Simulation summary

Crystal, Case, Functional, Electron affinity [eV]
BaAl₂S₄, "(100) surface slab, approximately 8 Å thick, indexed in the unit cell of the ordered structure", TASK, 1.2